{"compound": "h-BN", "space_group": "P63/mmc", "system": "vacancy of N next to interstitial H, at the measured lattice, charge +1, spin 1/2, about Cs symmetry, nucleus: B with 3 N at 1.42 to 1.45 Å, 2.5 Å from the atom with the most spin", "method": "HSE06", "remark": "this charge is never the stable one; in a test radical the isotropic part was over 25% off the all-electron value", "A(¹¹B) principal value (smallest in magnitude) [MHz]": 22.3, "middle ¹¹B hyperfine tensor eigenvalue (ordered by magnitude) [MHz]": 22.8, "¹¹B principal hyperfine component A_zz (largest in magnitude) [MHz]": 27.3, "core-polarization correction to the ¹¹B Fermi-contact hyperfine coupling [MHz]": 0.33}